First-principles data

amorphous In-Ga oxide (In:Ga = 1:2), O atom (bonded to 3 In and 1 Ga at 1.92 to 2.38 Å), defect-free, quenched sample 3; HSE06 on r²SCAN geometries (remark: such values missed their lab check; a learned potential made the glass); ¹⁷O NMR quadrupolar coupling parameter C_Q: -1.35 MHz